* Au₂In₃Sb₅ (space group No. 12): WC density of states N(E) averaged over approximately EF ± 0.4 eV 0.532 states/eV per atom
* Ba4BO7 (space group P1), close pair: DFT (PBEsol) E_int of the pair (< 0 for attraction) 4.680 eV
* Pd₆AgYO₈ (space group No. 200), Pdᵢ×, 32-atom supercell, referenced to the pure elements: MS-B86bl (remark: doubtful: it includes the strain energy of another functional's geometry) defect formation energy 3.64 eV
* Al₂GaLa₅ (space group No. 140), V_Al×, 32-atom supercell, referenced to the pure elements: SOGGA (remark: doubtful: it includes the strain energy of another functional's geometry) defect formation energy 1.62 eV